Computed values

barium platinum phosphide (BaPt2P2) (space group I4/mmm) | HSE06 hybrid DFT | density of states within about 0.4 eV of the Fermi level 0.330 states/eV per atom
intermetallic Mg4In3Ga (space group P4/mmm), (110) surface, 11.3 Å thick | HSE12 | calculated band gap 0.00 eV